The etch step *Zn + *OH + HCl(g) + H2O(g) → *Zn-Cl + H2O(g) + H2O(g) (HCl turning OH into H2O, with H2O as the proton's relay) on hydroxylated wurtzite ZnO(0001), with 5.6 bridging OH per nm² (1.08 nm² cell) was studied in r²SCAN+rVV10 (remark: not checked against measurements; a spin crossing wasn't calculated; no saddle was found; the polar slab has an unscreened field), where its barrier height above the first point on the reaction path equals 0.00 eV.
Sn incorporated on the Hf sublattice neighboring a Li interstitial defect in monoclinic hafnium oxide (lowest-energy configuration for each charge state) was studied in HSE06 (remark: not checked against measurements), where its (+1/-1) thermodynamic transition level above the valence band edge equals 4.28 eV, its pressure derivative of the (+1/-1) level position above the valence-band maximum equals 40 meV/GPa and its rate of change with pressure of EC − ET for the (+1/-1) level equals -40 meV/GPa.
A Zn atom (bonded to 5 O; 2.59 Å from the defect) at interstitial H (charge +1; as a hydroxyl; nearest metals Ga at 2.3 Å, Zn at 2.4 Å, Ga at 2.5 Å, Ga at 2.5 Å and Zn at 2.6 Å) in amorphous gallium-zinc oxide (2:1 Ga:Zn) was studied in r2SCAN (remark: such values missed their lab check; a learned potential made the glass), where its ⁶⁷Zn NQCC (C_Q) equals 26.0 MHz and its asymmetry parameter of the nuclear quadrupole interaction equals 0.37.
SiH3SiH2SiH2* on Co/Si-terminated CoSi(100) precovered with 8.5 Cl*/nm² (1.17 nm² surface supercell) was studied in rev-vdW-DF2 (remark: the surface itself rearranges; the layer rearranges into a higher form than its reference, and a lower one may exist), where its shortest bond between an Si atom of the adsorbate and an Si atom of the surface equals 2.32 Å, its nearest-neighbour Si_ads–Co_surf distance equals 2.44 Å, its nearest-neighbour H_ads–Co_surf distance equals 1.61 Å, its longest Si–H bond in the adsorbed species equals 1.65 Å and its largest Si-Si bond length inside the adsorbate equals 2.36 Å.
diffusion of F on interstitial sites along the (011) twin boundary in TiSi2 of C54 type (a < b < c) was studied in RPBE (remark: not checked against measurements; some host atoms leave their sites in the lowest form), where its energy of the defect at the boundary minus that of the same defect in bulk TiSi2 equals -1.10 eV.
the gas-phase dissociative electron attachment e⁻ + NbHEt4 → NbEt4 + H⁻ was studied in ωB97M-V//ωB97X-D3(BJ) (remark: not checked against measurements), where its Eth (thermochemical, 0 K) equals 1.51 eV.
The etch step (*O)(*Si)(*SiF)SiF + F2(g) → (*O)(*SiF)SiF2 + *SiF (F2 breaking the Si-Si back bond; O inserted in one of its back bonds) on F-Si(100) surface (2×1, 1 F on each dimer atom) (1.18 nm² supercell) was studied in r²SCAN+rVV10 (remark: its k-points omit Γ, so the gap may be too wide), where its vacuum-referenced highest occupied eigenvalue of the slab prior to the step equals -6.86 eV, its E_LUMO (slab, before reaction, vs. vacuum) equals -5.20 eV, its highest occupied energy level of the slab relative to vacuum after the reaction step and removal of any gaseous product equals -6.84 eV and its lowest unoccupied energy level of the slab relative to vacuum after the reaction step and removal of any gaseous product equals -5.23 eV.
Within optB88-vdW//rev-vdW-DF2, the surface reaction of acac ligands with adsorbed HCOOH to adsorbed Hacac and HCOO on Ir(100) (Hacac: acetylacetone (enol), acac: acetylacetonate) (remark: the same calculation in rev-vdW-DF2 missed its lab check; the barrier may be too low, as DFT didn't follow the whole path; a lower minimum lies just before the saddle) is found to have an Ea relative to separately adsorbed reactants of 0.11 eV.